{"formula": "AuScTe2", "sg": "P2_1/c", "xc": "r2SCAN+rVV10", "C11 [GPa]": 36.9, "C12 [GPa]": 9.3, "C13 [GPa]": 25.0, "C22 [GPa]": 60.9, "C23 [GPa]": 11.8, "C33 [GPa]": 72.9}